{"compound": "rutile-type zirconium(IV) oxide", "method": "r2SCAN", "heat of formation [eV atom⁻¹]": -3.68, "experiment": "ZrO2 (phase not stated): formation enthalpy -1100.8 kJ/mol, or -3.803 eV/atom (298 K)"}
{"compound": "WReO6", "space_group": "Fm-3m, No. 225", "method": "r2SCAN", "heat of formation [eV atom⁻¹]": -2.02}
{"compound": "Mg2SnSe4", "space_group": "Cmmm, No. 65", "method": "r2SCAN+rVV10", "heat of formation [eV atom⁻¹]": -1.03}
{"compound": "Ca2Ag5", "space_group": "Ibam, No. 72", "method": "r2SCAN", "heat of formation [eV atom⁻¹]": -0.21}
{"compound": "Ba7Pb(O2)8", "space_group": "I4/mmm", "method": "HSE06", "heat of formation [eV atom⁻¹]": -1.71}
{"compound": "In2Rh2O7", "space_group": "Fd-3m", "method": "r2SCAN", "heat of formation [eV atom⁻¹]": -1.32}
{"compound": "Nb5VC3", "space_group": "P31m, No. 157", "method": "r2SCAN", "heat of formation [eV atom⁻¹]": -0.54}
{"compound": "Zn4Be3H4Te5", "space_group": "P-4, No. 81", "method": "r2SCAN+rVV10", "heat of formation [eV atom⁻¹]": -0.32}
{"compound": "La3SnC", "space_group": "Pnma, No. 62", "method": "r2SCAN", "heat of formation [eV atom⁻¹]": -0.55}
{"compound": "Ba6Mo5BO23", "space_group": "P-1", "system": "no spin", "method": "r2SCAN+U", "heat of formation [eV atom⁻¹]": -2.63}
{"compound": "CuMn2AlO6", "space_group": "P-1, No. 2", "method": "r2SCAN+U", "heat of formation [eV atom⁻¹]": -2.02}
{"compound": "KYSe2", "space_group": "R-3m, No. 166", "method": "r2SCAN+rVV10", "heat of formation [eV atom⁻¹]": -2.06}
{"compound": "CsSm2AgSe4", "space_group": "Cmcm, No. 63", "method": "r2SCAN", "heat of formation [eV atom⁻¹]": -1.73}
{"compound": "Cs2NaLi4SbTe2", "space_group": "R3m, No. 160", "method": "HSE06+D3", "heat of formation [eV atom⁻¹]": -1.00}
{"compound": "Ac5OsS4", "space_group": "C2/m", "method": "r2SCAN", "heat of formation [eV atom⁻¹]": -1.81}
{"compound": "Cu3Si4O10(OH)2", "space_group": "P-1, No. 2", "method": "r2SCAN+U+rVV10", "heat of formation [eV atom⁻¹]": -2.14}
{"compound": "W3Pt2C2", "space_group": "P63/mmc, No. 194", "method": "r2SCAN", "heat of formation [eV atom⁻¹]": -0.18}
{"compound": "Ti3CN", "space_group": "P3m1, No. 156", "method": "r2SCAN", "heat of formation [eV atom⁻¹]": -1.23}
{"compound": "LiTa4Se8", "space_group": "C2/m, No. 12", "method": "r2SCAN+rVV10", "heat of formation [eV atom⁻¹]": -1.03}
{"compound": "Mg2Zn", "space_group": "I4/mcm, No. 140", "method": "r2SCAN", "heat of formation [eV atom⁻¹]": -0.08}
{"compound": "ZnAl2GeN4", "space_group": "Pmn21, No. 31", "method": "HSE06", "heat of formation [eV atom⁻¹]": -0.89}
{"compound": "SrAgTeF", "space_group": "P4/nmm, No. 129", "method": "r2SCAN+rVV10", "heat of formation [eV atom⁻¹]": -2.17}
{"compound": "CdZn3Ga4Sb4Te4", "space_group": "Pm, No. 6", "method": "r2SCAN+rVV10", "heat of formation [eV atom⁻¹]": -0.35}
{"compound": "NdYBI2Br6", "space_group": "C2, No. 5", "method": "r2SCAN", "heat of formation [eV atom⁻¹]": -1.56}